Simulation summary

Q: What does GGA-PBEsol give for In6AlAs5Sb2 in Cm (+1% uniaxial strain along [010])?
A: The mean atomic volume is 29.2 Å3/atom.

Q: What does GGA-PBE give for MgZnO2 in P3m1 (+1.5% biaxial strain in the (11-20) plane)?
A: The mean atomic volume is 12.5 Å3/atom.

As measured, unstrained BaO3Ti (Pm-3m) has a band gap of 3.41 eV (thermal gap from high-temperature equilibrium conductivity (above 600 C), conductivity minimum vs PO2).
Q: What does HSE03 give for cubic BaO3Ti in Pm-3m, No. 221 (biaxially strained by +2% in the (001) plane)?
A: The computed E_gap is 2.68 eV.

Task: estimate the GGA-PBE result for Ba2TiSnO6 in P4/mmm (+1.5% biaxial strain in the (001) plane).
Answer: lattice constant a 5.890 Å, c 4.084 Å, volumetric mass density 6.296 g cm⁻³, average nearest-neighbour interatomic distance 2.208 Å, shortest bond length from Sn to its first coordination sphere 2.042 Å and maximum first-shell bond length around tin 2.140 Å

Q: What does GGA-PBEsol give for rhombohedral KLiO6Ta2 in R3, No. 146 (biaxially strained by +0.75% in the (0001) plane)?
A: The orientationally averaged electronic relative permittivity εr,∞ is 5.047, the long-wavelength index of refraction (isotropic average) is 2.247 and the birefringence (ne − no) is -0.049.

Task: estimate the PET-OMat-S (machine-learned potential) result for rhombohedral BiIn5 in R-3m, No. 166 (remark: doubtful: it relaxed to a cell whose proportions differ from the given one's by over 8%).
Answer: G_VRH 2.51 GPa, Young's modulus (Voigt–Reuss–Hill average) 7.34 GPa, C11 32.80 GPa, C12 26.28 GPa, C13 32.06 GPa and C33 56.87 GPa

Q: What does GGA-PBEsol give for monoclinic Si4TiW2Zr in Pm, No. 6 (+1.5% biaxial strain in (001), no Poisson relaxation)?
A: The density of states within about 0.2 eV of the Fermi energy is 0.673 states/eV per atom.

Task: estimate the GGA-PBEsol result for orthorhombic NbO8V3 in Pmmm, No. 47 (shear strain of +1.5% between the [100] and [010] directions).
Answer: density of states within about 0.4 eV of the Fermi energy 0.546 states/eV per atom, spin polarization near the Fermi level 79.25 %, largest atomic spin magnetic moment 1.011 μB, strain energy Es 0.803 meV atom⁻¹ and σ_shear 1.656 GPa